Task: estimate the GGA-PBEsol result for a nearest-neighbor Pd_Co–V_Co pair in hcp Co in P63/mmc, No. 194 (at the energy minimum of the migration path).
Answer: local moment of the impurity atom 0.3 μB and defect-induced magnetic moment change ΔM -2.1 μB